Simulation summary

Within rev-vdW-DF2, single Sr atom on suspended single-layer 1H-NbS2 with one V_S in the top face (landing site when arriving from above) is found to have an atomic moment of strontium by Hirshfeld analysis of 0.00 μB and a total spin magnetic moment of 0.0 μB.